DFT results

formula; space group; case; theory; remark; result; measured
ordered Sn0.6Si0.4; Imm2, No. 44; -; r²SCAN; -; N(E) within ~0.4 eV of EF 0.066 states/eV per atom; -
HgPb2Br4; C2/m; (110) surface, 8.4 Å film; r²SCAN; -; EA 3.2 eV; -
ordered Ge0.25Si0.75; Pm, No. 6; neutral silicon vacancy (V_Si) (site 2 of 12), supercell of 32 atoms, under germanium-rich conditions; r²SCAN; doubtful: it includes the strain energy of another functional's geometry; formation energy E_f 2.9 eV; -
Y2PtAl; P4/mmm, No. 123; -; r²SCAN+D3(BJ)+SOC; -; formation energy from the elements -0.9 eV atom⁻¹; -
NbCuIn2; P4/mmm, No. 123; neutral indium-on-niobium antisite defect (In_Nb), relative to the pure elements, supercell of 32 atoms; HSE06; doubtful: it includes the strain energy of another functional's geometry; formation energy E_f 2.5 eV; -
Ba2ScTiO6; Fm-3m, No. 225; neutral oxygen vacancy (V_O), simulation box of 30 atoms; r²SCAN; -; "N(E) within ~0.4 eV of EF 0.403 states/eV per atom; DOS spin polarization near EF -23.76 %; M_tot per cell 0.919 μB; largest local spin magnetic moment μ_spin 0.106 μB"; -
ordered Hf2Sn0.5Ge0.5; P4/mcc, No. 124; (101)-oriented surface, 8.4 Å thick film; HSE06; doubtful: it includes the strain energy of another functional's geometry; surface energy σ 1.8 J/m²; -
TaSi2C3; P3m1; -; LDA; -; N(E) within ~0.2 eV of EF 0.477 states/eV per atom; -
Ag2In2SiS6; Cc, No. 9; antimony-for-silicon substitution (Sb_Si), 1 out of 4; r²SCAN; -; "computed ε(lowest unoccupied) − ε(highest occupied) 0.000 eV; computed widest band gap in the vicinity of the Fermi level 0.298 eV"; undoped Ag2In2SiS6 (Cc): optical gap = 2.06 eV (single crystal, 200 K)
Ca2IrSn8; P4/mmm, No. 123; -; r²SCAN; -; "lattice parameter a 4.703 angstrom; unit-cell edge length c 12.51 angstrom"; -
Pd5Si; Cmcm, No. 63; neutral palladium vacancy (V_Pd) (next to 12 Pd), supercell of 36 atoms, under silicon-rich conditions; PET-OMat-S (machine-learned potential); -; formation energy E_f 0.6 eV; -
Ta4CoP; P4/mcc, No. 124; neutral interstitial hydrogen (H_i), simulation box of 24 atoms; BLYP; -; N(E) within ~0.4 eV of EF 0.719 states/eV per atom; -